Simulation summary

Within r2SCAN+rVV10, a VN(001)/P4mm-BaTiO3(001)/VN(001) capacitor under short-circuit boundary conditions (16 cation planes thick, ending in TiO2 below and BaO above, rock-salt VN strained to fit the film, abrupt single-domain model, polarized toward the top interface, planes counted from the interface that the polarization points away from) (remark: not checked against measurements) is found to have a polar cation–anion off-centring along the film normal in cation layer 13 of 0.14 Å, a polar cation–anion off-centring along the film normal in cation layer 14 of 0.12 Å, a polar cation–anion off-centring along the film normal in cation layer 15 of 0.13 Å and a polar cation–anion off-centring along the film normal in cation layer 16 of 0.13 Å.